SmMn2Ga2 (space group I4/mmm) was studied in SevenNet-0 (machine-learned potential) (remark: not the ground state; without LO-TO splitting), where its highest-frequency Γ mode without LO–TO splitting equals 225 cm⁻¹.
Ta3PdNi2 (space group P4/mmm) was studied in hybrid DFT (HSE06) (remark: without LO-TO splitting), where its highest-frequency Γ mode without LO–TO splitting equals 226 cm⁻¹.
K5CuO2Te (space group P4/mmm) was studied in SevenNet-0 (machine-learned potential) (remark: without LO-TO splitting), where its highest-frequency Γ mode without LO–TO splitting equals 635 cm⁻¹.
Within MACE-MPA-0 (machine-learned potential), YLiO2 (space group P63/mmc) (remark: without LO-TO splitting) is found to have a highest-frequency Γ mode without LO–TO splitting of 859 cm⁻¹.